Formula; Symmetry; Theory; Remark; Result
Y5RuZn4; P4/mmm; r2SCAN meta-GGA; metallic, and in good metals electrons carry most of the heat; "bulk over shear modulus 1.93; longitudinal sound speed 4.49 km/s; transverse sound speed 2.49 km/s; mean sound speed 2.77 km/s; Debye temperature 294 K; minimum lattice thermal conductivity 0.67 W/(m K)"
Cs2SrU3S8; R3m, no. 160; r²SCAN+rVV10 shifted to the HSE06 gap; -; "calculated onset above band gap 0.34 eV; onset of direct absorption at 10 per μm 2.72 eV; direct absorption at 589 nm 0.00 per μm; efficiency of an ideal solar cell 0.5 μm thick by direct absorption 8.2 %"
Hf2Rh3Pt3; Pmmm, no. 47; r2SCAN meta-GGA; -; "interband ε2 (3 eV) 27; interband ε2 (5 eV) 11"
Zr2TiBi; P4/mmm; r2SCAN meta-GGA; -; "interband ε2 (3 eV) 19; interband ε2 (5 eV) 11"
FeCoNiAl; F-43m, no. 216; r2SCAN meta-GGA; -; formation energy -0.4 eV per atom
Li2Sn5; P4/mbm; r2SCAN meta-GGA; -; field gradient Vzz (Li) -0.03 ×10²¹ V/m²
Tl2Mn2Br7; P-1, no. 2; r²SCAN+U+rVV10; -; formation energy -1.0 eV per atom
CoPt12Cu3; P4/mmm, no. 123; r2SCAN meta-GGA; -; net magnetic moment 0.0 μB per atom
Pt2Cu3Zn6; P1, no. 1; r2SCAN meta-GGA; -; "mean Bader basin volume (Pt) 19.1 Å³; mean Bader basin volume (Cu) 12.3 Å³; mean Bader basin volume (Zn) 11.9 Å³"
KNaAgF6; C2, no. 5; r²SCAN with spin–orbit coupling; -; "orbital moments (spins along [4 0 −3], Ag) 0.004 μB; orbital moments (spins along b, Ag) 0.066 μB"
SrMnGe2O6; C2/c, no. 15; r²SCAN+U; -; "gap slope with pressure -11.5 meV/GPa; calculated gap slope with log volume 1.16 eV; calculated least direct gap slope with log volume 1.16 eV; log moment slope with log volume 0.03; hydrostatic bulk modulus 101 GPa"
CHCuN7; P212121, no. 19; r²SCAN+rVV10; -; "field gradient Vzz (H) 2.89 ×10²¹ V/m²; field gradient's asymmetry (H) 0.08; quadrupole coupling size (H) 0.200 MHz; highest NQR line (H) 0.154 MHz"